[r2SCAN] Ca5MgO6 (space group P-3m1): density = 3.42 g/cm³, energy above competing phases = 50 meV/atom, cohesive energy = 5.56 eV/atom
[r2SCAN] Ba2Ti5O7N2 (space group Fmm2): density = 5.58 g/cm³, energy above competing phases = 32 meV/atom, cohesive energy = 6.50 eV/atom, states at Fermi level = 0.25 per eV per atom
[r2SCAN+rVV10] Nb3Te2 (space group I4/mmm): density = 7.86 g/cm³, cohesive energy = 5.48 eV/atom, states at Fermi level = 0.509 per eV per atom
[r2SCAN+rVV10] LaBO3 (space group R-3c): density = 4.73 g/cm³, energy above competing phases = 82 meV/atom, cohesive energy = 7.10 eV/atom [observed: LaBO3 (high-temperature monoclinic, P21/m): density = 5.06 g/cm³ (directly measured density)]